Computed values

aluminium nitride, H_i-Li_Al, charge 0, spin 1/2, about Cs symmetry, nucleus: H with 1 N at 1.01 Å and 1 Li at 1.83 Å, part of the defect, 2.77 Å from the atom with the most spin
functional: HSE
principal ¹H hyperfine value (smallest in size): -2.03 MHz
principal ¹H hyperfine value (middle in size): -3.20 MHz
principal ¹H hyperfine value (largest in size): 8.09 MHz

theta-aluminium oxide, H_i-Hf_Al, charge -1, spin 1/2, on the Al site with 6 O at a mean 1.93 Å, about Cs symmetry, nucleus: H with 2 Al at 1.77 Å and 1 Hf at 1.96 Å, part of the defect, 1.96 Å from the atom with the most spin
functional: HSE
principal ¹H hyperfine value (smallest in size): -8.82 MHz
principal ¹H hyperfine value (middle in size): -26.9 MHz
principal ¹H hyperfine value (largest in size): -37.7 MHz